Calculated properties

- reaction W(CO)$_{4}$(g) + e⁻ → W(CO)$_{3}$⁻(g) + CO(g): ωB97M-V//ωB97X-D3(BJ) (remark: not checked against measurements) thermochemical onset at 0 K 0.13 eV
- dissociative ionization of gaseous H$_{3}$PO$_{3}$ into PO(OH)$_{2}$ + H⁺ + 2 e⁻ by electron impact, parent molecule: phosphonic acid: B2GP-PLYP-D3(BJ)//ωB97X-D3(BJ) (remark: not checked against measurements) thermochemical onset at 0 K 17.44 eV